Calculated properties

formula & symmetry & system & functional & result \\
\hline
GaAl7N8 & Cm & Ru on Al's site, an ordered alloy, on the 4b site with 4 N neighbours at a mean 1.89 Å & DFT (r2SCAN) & distance from the Ru atom to its nearest neighbour, N (charge 0) 2.04 Å; displacement of the Ru atom from the lattice site (charge 0) 0.22 Å; distance from the Ru atom to its nearest neighbour, N (charge -2) 2.16 Å; displacement of the Ru atom from the lattice site (charge -2) 0.30 Å \\
monoclinic InAl7N8 (indium aluminum nitride) & Cm, no. 8 & Ru_Al, an ordered alloy, on the 4b site with 4 N neighbours at a mean 1.90 Å & hybrid DFT (HSE06) & distance from the Ru atom to its nearest neighbour, N (charge +2) 1.87 Å; displacement of the Ru atom from the lattice site (charge +2) 0.10 Å; distance from the Ru atom to its nearest neighbour, N (charge +1) 1.94 Å; displacement of the Ru atom from the lattice site (charge +1) 0.13 Å; distance from the Ru atom to its nearest neighbour, N (charge 0) 2.02 Å; displacement of the Ru atom from the lattice site (charge 0) 0.13 Å \\